Calculated properties

Calculations on the (201) surface of tetragonal LiBi (space group P4/mmm) with DFT (r2SCAN) yield a WF of 3.73 eV.
Calculations on monoclinic Mg2Nb2O7 (space group C2/m) with DFT (r2SCAN) yield a calculated E_gap of 3.90 eV.